DFT results

Compound	Space group	Case	Method	Remark	Result
half-Heusler MgPtSb	-	-	DFT-PBEsol	not checked against measurements	ballistic conductance per area (across the (001) plane) 0.657 ×10¹⁵ S/m²; ballistic conductance per area (across the (110) plane) 0.637 ×10¹⁵ S/m²; ballistic conductance per area (across the (111) plane) 0.667 ×10¹⁵ S/m²; ballistic conductance per area (mean over all planes) 0.654 ×10¹⁵ S/m²
MgOs3B4	Cmcm, #63	r2SCAN cell and atomic positions, with b > c > a	DFT-HSE06	-	ballistic conductance per area (across the (001) plane) 0.565 ×10¹⁵ S/m²; ballistic conductance per area (across the (100) plane) 0.422 ×10¹⁵ S/m²; ballistic conductance per area (across the (010) plane) 0.168 ×10¹⁵ S/m²; ballistic conductance per area (across the (110) plane) 0.410 ×10¹⁵ S/m²; ballistic conductance per area (across the (101) plane) 0.446 ×10¹⁵ S/m²; ballistic conductance per area (across the (011) plane) 0.466 ×10¹⁵ S/m²
hexagonal Laves phase TaCr2	-	r²SCAN geometry	DFT-PBEsol	-	ballistic conductance per area (across the (0001) plane) 0.651 ×10¹⁵ S/m²; ballistic conductance per area (across the (10-10) plane) 0.497 ×10¹⁵ S/m²; ballistic conductance per area (across the (11-20) plane) 0.513 ×10¹⁵ S/m²; ballistic conductance per area (across the (10-11) plane) 0.533 ×10¹⁵ S/m²
RbBi2	Fd-3m	r2SCAN structure	DFT-PBEsol	without dispersion, so weakly bound layers or chains may lie too far apart	ballistic conductance per area (across the (001) plane) 0.496 ×10¹⁵ S/m²; ballistic conductance per area (across the (110) plane) 0.502 ×10¹⁵ S/m²; ballistic conductance per area (across the (111) plane) 0.451 ×10¹⁵ S/m²
RbAu3Ga2	Pnma, #62	crystal structure from r²SCAN, cell edges b, c, a in order of increasing length	DFT-PBEsol	-	ballistic conductance per area (across the (111) plane) 0.269 ×10¹⁵ S/m²
B2 ScAg	-	-	DFT-HSE06	not checked against measurements	ballistic conductance per area (across the (001) plane) 0.704 ×10¹⁵ S/m²; ballistic conductance per area (across the (110) plane) 0.808 ×10¹⁵ S/m²; ballistic conductance per area (across the (111) plane) 0.862 ×10¹⁵ S/m²; ballistic conductance per area (mean over all planes) 0.798 ×10¹⁵ S/m²
TlCu2S2	I4/mmm	r2SCAN structure	DFT-HSE06	-	ballistic conductance per area (across the (001) plane) 0.167 ×10¹⁵ S/m²; ballistic conductance per area (across the (100) plane) 0.415 ×10¹⁵ S/m²; ballistic conductance per area (across the (110) plane) 0.394 ×10¹⁵ S/m²; ballistic conductance per area (across the (101) plane) 0.403 ×10¹⁵ S/m²; ballistic conductance per area (across the (111) plane) 0.390 ×10¹⁵ S/m²
NbNiAs2	Pnma, #62	relaxed using the r2SCAN functional, b the shortest axis and c the longest	DFT-HSE06	-	ballistic conductance per area (across the (001) plane) 0.253 ×10¹⁵ S/m²; ballistic conductance per area (across the (100) plane) 0.302 ×10¹⁵ S/m²; ballistic conductance per area (across the (010) plane) 0.304 ×10¹⁵ S/m²; ballistic conductance per area (across the (110) plane) 0.302 ×10¹⁵ S/m²; ballistic conductance per area (across the (101) plane) 0.300 ×10¹⁵ S/m²; ballistic conductance per area (across the (011) plane) 0.302 ×10¹⁵ S/m²
rock-salt LuBi	Fm-3m	r2SCAN structure	LAK	without dispersion, so weakly bound layers or chains may lie too far apart	ballistic conductance per area (across the (001) plane) 0.114 ×10¹⁵ S/m²; ballistic conductance per area (across the (110) plane) 0.117 ×10¹⁵ S/m²; ballistic conductance per area (across the (111) plane) 0.120 ×10¹⁵ S/m²
CaMgPd	Pnma	r2SCAN structure, axes b < a < c	DFT-r2SCAN	-	ballistic conductance per area (across the (001) plane) 0.416 ×10¹⁵ S/m²; ballistic conductance per area (across the (100) plane) 0.436 ×10¹⁵ S/m²; ballistic conductance per area (across the (010) plane) 0.457 ×10¹⁵ S/m²; ballistic conductance per area (across the (110) plane) 0.490 ×10¹⁵ S/m²; ballistic conductance per area (across the (101) plane) 0.426 ×10¹⁵ S/m²; ballistic conductance per area (across the (011) plane) 0.469 ×10¹⁵ S/m²
Lu4Ni13C4	Cmmm, #65	at the r2SCAN equilibrium geometry, lattice constants ordered c < a < b	DFT-PBEsol	-	ballistic conductance per area (across the (001) plane) 0.269 ×10¹⁵ S/m²; ballistic conductance per area (across the (100) plane) 0.288 ×10¹⁵ S/m²; ballistic conductance per area (across the (010) plane) 0.308 ×10¹⁵ S/m²; ballistic conductance per area (across the (110) plane) 0.321 ×10¹⁵ S/m²; ballistic conductance per area (across the (101) plane) 0.275 ×10¹⁵ S/m²; ballistic conductance per area (across the (011) plane) 0.286 ×10¹⁵ S/m²
LaHg3	P63/mmc, #194	r²SCAN geometry	r2SCAN + SOC	-	ballistic conductance per area (across the (0001) plane) 0.452 ×10¹⁵ S/m²; ballistic conductance per area (across the (10-10) plane) 0.450 ×10¹⁵ S/m²; ballistic conductance per area (across the (11-20) plane) 0.462 ×10¹⁵ S/m²; ballistic conductance per area (across the (10-11) plane) 0.457 ×10¹⁵ S/m²
PdPb2	I4/mcm, #140	r²SCAN geometry	r2SCAN + SOC	-	ballistic conductance per area (across the (001) plane) 0.477 ×10¹⁵ S/m²; ballistic conductance per area (across the (100) plane) 0.542 ×10¹⁵ S/m²; ballistic conductance per area (across the (110) plane) 0.533 ×10¹⁵ S/m²; ballistic conductance per area (across the (101) plane) 0.519 ×10¹⁵ S/m²; ballistic conductance per area (across the (111) plane) 0.519 ×10¹⁵ S/m²
V2Al5Ge5	Cmcm, #63	r2SCAN cell and atomic positions, with b > c > a	DFT-PBEsol	-	ballistic conductance per area (across the (111) plane) 0.234 ×10¹⁵ S/m²
ZrGeTe	P4/nmm, #129	r²SCAN geometry	r2SCAN + SOC	-	ballistic conductance per area (across the (001) plane) 0.0724 ×10¹⁵ S/m²; ballistic conductance per area (across the (100) plane) 0.294 ×10¹⁵ S/m²; ballistic conductance per area (across the (110) plane) 0.275 ×10¹⁵ S/m²; ballistic conductance per area (across the (101) plane) 0.279 ×10¹⁵ S/m²; ballistic conductance per area (across the (111) plane) 0.267 ×10¹⁵ S/m²
ThSi2-type BaGe2	I41/amd	r2SCAN structure	DFT-PBEsol	-	ballistic conductance per area (across the (001) plane) 0.182 ×10¹⁵ S/m²; ballistic conductance per area (across the (100) plane) 0.230 ×10¹⁵ S/m²; ballistic conductance per area (across the (110) plane) 0.241 ×10¹⁵ S/m²; ballistic conductance per area (across the (101) plane) 0.228 ×10¹⁵ S/m²; ballistic conductance per area (across the (111) plane) 0.240 ×10¹⁵ S/m²
NiSi	Pmmn, #59	crystal structure from r²SCAN, cell edges a, b, c in order of increasing length	DFT-PBEsol	-	ballistic conductance per area (across the (111) plane) 0.561 ×10¹⁵ S/m²
Li2MgIn	Fm-3m, #225	-	RPBE	not checked against measurements	ballistic conductance per area (across the (001) plane) 0.621 ×10¹⁵ S/m²; ballistic conductance per area (across the (110) plane) 0.645 ×10¹⁵ S/m²; ballistic conductance per area (across the (111) plane) 0.668 ×10¹⁵ S/m²; ballistic conductance per area (mean over all planes) 0.647 ×10¹⁵ S/m²
LaMg2Cu9	P63/mmc	r2SCAN structure	DFT-r2SCAN	-	ballistic conductance per area (across the (0001) plane) 0.540 ×10¹⁵ S/m²; ballistic conductance per area (across the (10-10) plane) 0.363 ×10¹⁵ S/m²; ballistic conductance per area (across the (11-20) plane) 0.369 ×10¹⁵ S/m²; ballistic conductance per area (across the (10-11) plane) 0.388 ×10¹⁵ S/m²
CaPtSi	P213	r2SCAN structure	DFT-HSE06	-	ballistic conductance per area (across the (001) plane) 0.186 ×10¹⁵ S/m²; ballistic conductance per area (across the (110) plane) 0.200 ×10¹⁵ S/m²; ballistic conductance per area (across the (111) plane) 0.209 ×10¹⁵ S/m²
Ta2Si	I4/mcm	-	DFT-PBEsol	not checked against measurements	ballistic conductance per area (across the (001) plane) 0.481 ×10¹⁵ S/m²; ballistic conductance per area (across the (100) plane) 0.396 ×10¹⁵ S/m²; ballistic conductance per area (across the (110) plane) 0.396 ×10¹⁵ S/m²; ballistic conductance per area (across the (101) plane) 0.455 ×10¹⁵ S/m²; ballistic conductance per area (across the (111) plane) 0.453 ×10¹⁵ S/m²; ballistic conductance per area (mean over all planes) 0.437 ×10¹⁵ S/m²
ZrNiSb	Pnma, #62	relaxed using the r2SCAN functional, b the shortest axis and c the longest	LAK	-	ballistic conductance per area (across the (111) plane) 0.343 ×10¹⁵ S/m²
KCu4S3	P4/mmm, #123	r²SCAN geometry	LAK	-	ballistic conductance per area (across the (001) plane) 0.104 ×10¹⁵ S/m²; ballistic conductance per area (across the (100) plane) 0.312 ×10¹⁵ S/m²; ballistic conductance per area (across the (110) plane) 0.287 ×10¹⁵ S/m²; ballistic conductance per area (across the (101) plane) 0.297 ×10¹⁵ S/m²; ballistic conductance per area (across the (111) plane) 0.280 ×10¹⁵ S/m²
LuSi	Cmcm	-	DFT-PBEsol	not checked against measurements	ballistic conductance per area (across the (111) plane) 0.587 ×10¹⁵ S/m²; ballistic conductance per area (mean over all planes) 0.484 ×10¹⁵ S/m²